DFT results

Q: What does GGA-PBE give for BaSrNb2O6 [P4/mmm] (remark: doubtful: it includes the strain energy of another functional's geometry)?
A: The excess enthalpy over a mechanical mixture of P4/mbm SrNbO3 and P4/mbm BaNbO3 is 1.857 meV per atom.